* Ca4IrAu (space group C2/c): DFT-r2SCAN absorption cross section per particle volume (C_abs/V) for a small sphere immersed in water, 400 to 700 nm 34 μm²/μm³, absorption cross section per particle volume (C_abs/V) for a small sphere immersed in water, 700 to 1350 nm 6.6 μm²/μm³
* Mg2Ir4In2B (space group I4/mmm): DFT-r2SCAN absorption cross section per particle volume (C_abs/V) for a small sphere immersed in water, 400 to 700 nm 18 μm²/μm³, absorption cross section per particle volume (C_abs/V) for a small sphere immersed in water, 700 to 1350 nm 7.8 μm²/μm³
* orthorhombic Mg2Au3 (space group Fdd2, no. 43): DFT-r2SCAN absorption cross section per particle volume (C_abs/V) for a small sphere immersed in water, 400 to 700 nm 14 μm²/μm³, absorption cross section per particle volume (C_abs/V) for a small sphere immersed in water, 700 to 1350 nm 3.1 μm²/μm³
* orthorhombic Dy3Zn11 (space group Immm, no. 71): DFT-r2SCAN absorption cross section per particle volume (C_abs/V) for a small sphere immersed in water, 400 to 700 nm 15 μm²/μm³, absorption cross section per particle volume (C_abs/V) for a small sphere immersed in water, 700 to 1350 nm 4.5 μm²/μm³
* rhombohedral BaMg2Au2Ga2 (space group R-3m, no. 166): DFT-r2SCAN absorption cross section per particle volume (C_abs/V) for a small sphere immersed in water, 400 to 700 nm 23 μm²/μm³, absorption cross section per particle volume (C_abs/V) for a small sphere immersed in water, 700 to 1350 nm 6.9 μm²/μm³
* CaY4Pd5 (space group P4/mmm): DFT-r2SCAN absorption cross section per particle volume (C_abs/V) for a small sphere immersed in water, 400 to 700 nm 35 μm²/μm³, absorption cross section per particle volume (C_abs/V) for a small sphere immersed in water, 700 to 1350 nm 7.1 μm²/μm³
* Ba3Zn2Bi2Sb2 (space group C2/m): r2SCAN+rVV10 absorption cross section per particle volume (C_abs/V) for a small sphere immersed in water, 400 to 700 nm 9.3 μm²/μm³, absorption cross section per particle volume (C_abs/V) for a small sphere immersed in water, 700 to 1350 nm 1.8 μm²/μm³
* cubic Zr6Ru7Ga16 (space group Fm-3m, no. 225): DFT-r2SCAN absorption cross section per particle volume (C_abs/V) for a small sphere immersed in water, 400 to 700 nm 20 μm²/μm³, absorption cross section per particle volume (C_abs/V) for a small sphere immersed in water, 700 to 1350 nm 4.9 μm²/μm³